r2SCAN+rVV10 run on EuIBr [Pnma], at 300 K finished: percentage ratio of third-order to harmonic forces under classical thermal sampling = 20, four-phonon percentage of the total scattering rate of heat-carrying phonons = 12, wave-like tunneling share of κL in percent = 15
r2SCAN+U run on FeSbO₂F₂ [C2/c, #15], at 600 K finished: percentage ratio of third-order to harmonic forces under classical thermal sampling = 23, four-phonon percentage of the total scattering rate of heat-carrying phonons = 11, wave-like tunneling share of κL in percent = 17
r2SCAN+U run on LuTiO₃ perovskite, at 300 K finished: percentage ratio of third-order to harmonic forces under classical thermal sampling = 14, four-phonon percentage of the total scattering rate of heat-carrying phonons = 10, wave-like tunneling share of κL in percent = 11
r2SCAN run on cuspidine (Ca₄Si₂O₇F₂), at 300 K finished: percentage ratio of third-order to harmonic forces under classical thermal sampling = 15, four-phonon percentage of the total scattering rate of heat-carrying phonons = 23, wave-like tunneling share of κL in percent = 51
r2SCAN run on SrMn₂S₄ [Fdd2, #43], at 600 K finished: percentage ratio of third-order to harmonic forces under classical thermal sampling = 29, four-phonon percentage of the total scattering rate of heat-carrying phonons = 15, wave-like tunneling share of κL in percent = 21
r2SCAN run on BaSi₆N₈ [Imm2, #44], at 300 K finished: percentage ratio of third-order to harmonic forces under classical thermal sampling = 12, four-phonon percentage of the total scattering rate of heat-carrying phonons = 6, wave-like tunneling share of κL in percent = 1
r2SCAN+U run on La₄MnSi₃O₁₃ [P6₃, #173], at 600 K finished: percentage ratio of third-order to harmonic forces under classical thermal sampling = 20, four-phonon percentage of the total scattering rate of heat-carrying phonons = 14, wave-like tunneling share of κL in percent = 52
r2SCAN run on Ba₂GeO₄ (barium orthogermanate) [P2₁/c, #14], at 300 K finished: percentage ratio of third-order to harmonic forces under classical thermal sampling = 17, four-phonon percentage of the total scattering rate of heat-carrying phonons = 22, wave-like tunneling share of κL in percent = 39